| formula | case | method | remark | log10 of an upper bound on the high-pressure rate constant in s⁻¹ at 200 °C | log10 of an upper bound on the high-pressure rate constant in s⁻¹ at 300 °C | log10 of an upper bound on the high-pressure rate constant in s⁻¹ at 400 °C |
|---|---|---|---|---|---|---|
| the gas-phase reaction SbCl2 → SbCl + Cl | - | a collision-limit estimate on CCSD(T)//PBE0-D3(BJ) | not checked against measurements | -18.0 | -12.2 | -8.0 |
| gas-phase reaction AsMeCl2 → AsCl2 + Me | - | a collision-limit estimate on ωB97M(2)//PBE0-D3(BJ) | not checked against measurements | -11.6 | -6.4 | -2.8 |
| the gas-phase reaction Nb(tBu)Cl4 → NbCl4 + tBu | - | a collision-limit estimate on CCSD(T)//PBE0-D3(BJ) | not checked against measurements | 5.4 | 7.9 | 9.6 |
| gas-phase reaction VF3 → VF2 + F | - | a collision-limit estimate on PBE0-D3(BJ) | not checked against measurements | -37.9 | -28.5 | -21.9 |
| gas-phase reaction AuMe(NCMe) → AuMe + MeCN | NCMe: acetonitrile | a collision-limit estimate on r²SCAN-D4//PBE0-D3(BJ) | not checked against measurements | 4.5 | 6.7 | 8.2 |
| gas-phase reaction MoO2F2 → MoO2F + F | - | a collision-limit estimate on PBE0-D3(BJ) | not checked against measurements | -41.6 | -31.2 | -24.0 |
| gas-phase reaction [VH4]2 → 2 VH4 | - | a collision-limit estimate on ωB97M(2)//PBE0-D3(BJ) | not checked against measurements; a species has a lower, rearranged form | -15.5 | -9.7 | -5.7 |
| gas-phase reaction TiH4 → TiH3 + H | - | a collision-limit estimate on ωB97M(2)//PBE0-D3(BJ) | not checked against measurements | -7.5 | -3.3 | -0.2 |